Calculated properties

r²SCAN+rVV10 gives La2CTe [R-3m] a density ρ of 6.44 g/cm^3 and a cohesive energy Ec of 5.66 eV/atom.